Computed values

* Bi1 Na1 S1 Se1(11-20) surface [R3m], 6.1 Å slab: PBE (remark: doubtful: it includes the strain energy of another functional's geometry) surface formation energy 0.5 J/m²